Computed values

r2SCAN molecular dynamics gives a struck Te lattice atom in Sb2Te3 (tetradymite structure, 6 bonded Sb neighbours, 140-atom simulation cell, 0 K, lattice from r2SCAN+rVV10, PKA velocity along [-0.35 1 -0.65 0.03], misaligned 36° from the nearest bond direction, straight-line closest approach 0.9 Å to the Te atom 4.2 Å downstream) (remark: not checked against measurements; from the kinematics of one head-on collision with a free atom) a minimum xenon ion kinetic energy to reach the recoil threshold for any stable defect of 10.4 eV and a threshold electron energy for any lasting knock-on damage of 427 keV.

r2SCAN molecular dynamics predicts that a struck Ga lattice atom in GaSb in F-43m, #216 (144-atom cell, T = 0 K, struck atom bound to 4 Sb atoms, initial momentum tilted about 3° from [111] and 3° from the direction of a bonding partner, Sb atom 2.6 Å forward along the recoil axis at a lateral offset of 0.1 Å) (remark: not checked against measurements; the pseudopotentials are a few % off in the closest collision; from the kinematics of one head-on collision with a free atom) has a minimum xenon ion kinetic energy to reach the recoil threshold for any stable defect of 15.1 eV and a threshold electron energy for any lasting knock-on damage of 329 keV.

r2SCAN molecular dynamics gives a struck In lattice atom in ordered In0.5Ga0.5As ([1 0.68 -0.52] kick in CuAu-ordered zinc blende, 144-atom cell, T = 0 K, struck atom bonded to 4 As, 62° from the nearest bond, line passing 1.3 Å from the As atom 4.7 Å ahead) (remark: not checked against measurements; from the kinematics of one head-on collision with a free atom) a minimum xenon ion kinetic energy to reach the recoil threshold for any stable defect of 10.4 eV and a threshold electron energy for any lasting knock-on damage of 393 keV.

r2SCAN molecular dynamics predicts that a recoiling P atom in GaP in F-43m (bonded to 4 Ga, 144-atom cell at 0 K, kicked along [0.32 -0.48 1], 26° from pointing at a bonded neighbour, on a line that passes 1.0 Å from the Ga atom 2.1 Å ahead) (remark: not checked against measurements; may be off, as a trajectory didn't conserve energy well; from the kinematics of one head-on collision with a free atom) has a minimum xenon ion kinetic energy to reach the recoil threshold for any stable defect of 60.5 eV and a threshold electron energy for any lasting knock-on damage of 384 keV.

r2SCAN molecular dynamics gives a struck Si lattice atom in N2OSi2 (sinoite-type, a > b > c, 3 N + 1 O coordinated site, 200 atoms, T = 0 K, PKA direction [-0.32 1 -0.84], 36° off the closest bond, passing 1.0 Å from the O atom 3.6 Å ahead) (remark: this method missed its lab check in oxides; the damage lies in a narrow window, as a stronger kick left none; from the kinematics of one head-on collision with a free atom) a minimum xenon ion kinetic energy to reach the recoil threshold for any stable defect of 102 eV and a threshold electron energy for any lasting knock-on damage of 505 keV.